Calculations on Al(N(CH3)2)(Me-amd) adsorbed on Al/Rh-terminated RhAl(110) (Me-amd: N,N'-dimethylacetamidinate) with rev-vdW-DF2 yield a shortest adsorbate-to-substrate Al–Rh bond distance of 2.44 Å, a minimum Al(ads)-Al(surf) bond distance of 2.81 Å, a shortest adsorbate-to-substrate N–Al bond distance of 2.06 Å, an intramolecular Al–N bond length of the adsorbed species of 1.94 Å, a longest carbon-nitrogen bond length in the adsorbate of 1.48 Å and an intramolecular Al–C bond length of the adsorbed species of 2.35 Å.